GaS, isolated sheet, bilayer, one layer rotated by 180°, S directly above Ga by revPBE+D3(BJ) => ionization energy 5.74 eV
ordered In0.5Ga0.5S0.5Se0.5, isolated sheet, two stacked monolayers, same orientation, selenium over hollow sites by PBE+D3(BJ) (remark: doubtful) => ionization energy 6.18 eV